Calculated properties

Al3PAs2 (#156), (11-20) surface plane, 9.9 Å thick by vdW-DF-cx → electron affinity 4.5 eV